Computed values

| crystal | space group | functional | result |
|---|---|---|---|
| C9H11ClFNPd | P-1 | r²SCAN+rVV10 | hole effective mass along a direction 8° from [1$\bar{1}$1] 4.9 m_0; hole effective mass along a direction 15° from [10$\bar{1}$] 6.0 m_0; hole effective mass along a direction 8° from [110] 29 m_0 |
| monoclinic V$_3$TeI$_4$Cl$_3$ | Cm | r²SCAN+U+rVV10 | hole effective mass along the b axis 2.3 m_0; hole effective mass along the a axis 2.7 m_0; m$_h$* (∥ c) 14 m_0 |
| rhombohedral Cd$_3$UO$_6$ | R$\bar{3}$ | r2SCAN meta-GGA | hole effective mass m$_h$* in the (001) plane 3.9 m_0; m$_h$* (∥ c) 8.4 m_0 |
| orthorhombic ZrGeTe$_4$ | Cmc2$_1$ | r²SCAN+rVV10 | m$_h$* (∥ c) 0.31 m_0; hole effective mass along the b axis 0.60 m_0; hole effective mass along the a axis 0.84 m_0 |
| Li4DySc3Se8 | R-3m | r2SCAN meta-GGA | hole effective mass m$_h$* in the (001) plane 0.56 m_0; m$_h$* (∥ c) 1.2 m_0 |
| monoclinic MnV$_2$Se$_4$ | C2/m | r2SCAN meta-GGA | hole effective mass along the b axis 1.4 m_0; hole effective mass along [10$\bar{1}$] 2.8 m_0; effective hole mass along a direction tilted 20° from the normal to the a–b plane 5.3 m_0 |
| triclinic MgIn$_2$Se$_4$ | P$\bar{1}$ | r²SCAN+rVV10 | hole effective mass along a direction 5° from [110] 0.81 m_0; hole effective mass along a direction 3° from [1$\bar{1}$0] 0.94 m_0; hole effective mass perpendicular to the ab plane 32 m_0 |
| rhombohedral LuI$_3$ | R$\bar{3}$ | r²SCAN+rVV10 | hole effective mass m$_h$* in the (001) plane 2.2 m_0; m$_h$* (∥ c) 0.57 m_0 |
| trigonal SrFeRuO$_6$ | P312 | r²SCAN+U | hole effective mass m$_h$* in the (001) plane 1.3 m_0; m$_h$* (∥ c) 43 m_0 |
| orthorhombic Ti$_2$IBr$_2$Cl | Pmn2$_1$ | r²SCAN+U+rVV10 | hole effective mass along the a axis 5.1 m_0; hole effective mass along the b axis 7.7 m_0 |
| triclinic C$_{22}$H$_{22}$N$_6$O$_4$ | P$\bar{1}$ | r²SCAN+rVV10 | effective mass of holes at 3° to the a-axis 6.8 m_0; hole effective mass along a direction 6° from [01$\bar{1}$] 33 m_0 |
| triclinic Sr$_2$InSe$_4$ | P$\bar{1}$ | r²SCAN+rVV10 | effective mass of holes at 6° to the b-axis 1.3 m_0; effective mass of holes at 5° to the a-axis 3.0 m_0; hole effective mass perpendicular to the ab plane 31 m_0 |